{"formula": "bare Mo(110) surface", "case": "surface Mo atom (bonded to 10 Mo, and to S of the adsorbate; level with the adsorbate-free surface's top heavy atom; one of 2 alike) beside intact adsorbed BuSH, coverage 0.89 × 10¹⁴ cm⁻²", "xc": "RPBE ΔSCF on r2SCAN+rVV10 geometries", "remark": "its lab check passed, but had no case like this; at best metastable, as a reacted form is lower", "core-level Mo 3d5/2 binding energy (from the Fermi level, calibrated to one measured line) [eV]": 227.69, "core-level Mo 3d5/2 binding-energy shift (relative to the substrate's own line) [eV]": -0.21}